Compound, Symmetry, System, Theory, Remark, Formation energy [eV]
Ta₂NbWC₄, #156, "neutral Nb_Ta (site 1 of 2), 32-atom cell, chemical potentials of the pure elements", MACE-MPA-0 (machine-learned potential), -, 0.24
layered alpha-LiAlO₂, -, "neutral V_Li, 28-atom cell, chemical potentials of the pure elements", MACE-MPA-0 (machine-learned potential), -, 3.95
MgCdZn4O6, P3m1, "neutral Zn vacancy (site 1 of 4), 36-atom cell, from the pure elements", GGA-PBEsol, -, 5.37
YGaN₂, #115, "neutral V_Ga, 32-atom cell, chemical potentials of the pure elements", MACE-MPA-0+D3(BJ) (machine-learned potential), -, 4.29
In₂NP, #156, "neutral P_In (next to 3 N and 1 P), 36-atom cell, chemical potentials of the pure elements", GGA-PBEsol, -, 1.19
GeSb₂Te₄, #166, "neutral V_Sb, 28-atom cell, chemical potentials of the pure elements", GGA-PBEsol, -, 0.66
rock-salt CdSe, -, "neutral Hᵢ, cadmium-rich, 32 atoms/cell", PET-OMAD-S (machine-learned potential), -, 0.80
ordered Ti₀.₇₅Zr₀.₂₅O₂, #25, "neutral V_Zr, 48-atom cell, chemical potentials of the pure elements", r2SCAN meta-GGA, -, 14.52
Si3Ge, Imm2, "neutral Si interstitial, 32-atom cell, Si-rich", AM05, doubtful: it includes the strain energy of another functional's geometry, 2.59
GeSiCSn, #160, "neutral V_Si, 28-atom cell, chemical potentials of the pure elements", DFT-LDA, doubtful: it includes the strain energy of another functional's geometry, 2.93
ordered AlP₀.₅As₀.₅, #115, "neutral P_As, 32-atom cell, chemical potentials of the pure elements", GGA-PBE, -, -0.30
HfZr₂CN₂, #156, "neutral Hᵢ, 24-atom cell, chemical potentials of the pure elements", r2SCAN meta-GGA, -, 1.53
t-HfO₂, -, "neutral Hfᵢ, biaxially strained by -3% in the (001) plane, supercell of 24 atoms, oxygen-rich", optB86b-vdW, doubtful: it includes the strain energy of another functional's geometry, 17.14
ordered Si₀.₅Ge₀.₅, #8, "neutral V_Si (next to 2 Ge and 2 Si), silicon-rich, 36 atoms/cell", r2SCAN meta-GGA, doubtful: it includes the strain energy of another functional's geometry, 3.37
CoAl₂, #164, "neutral V_Co, aluminum-rich, 27 atoms/cell", MACE-MPA-0 (machine-learned potential), -, 0.58
half-Heusler ScNiSb, #216, "neutral Sb_Sc, 48-atom cell, chemical potentials of the pure elements", DFT-LDA, doubtful: it includes the strain energy of another functional's geometry, 3.08